Simulation summary

Crystal	Space group	Functional	Conduction-band effective mass [m₀]
CNNaO	R3m	DFT (PBEsol)	0.65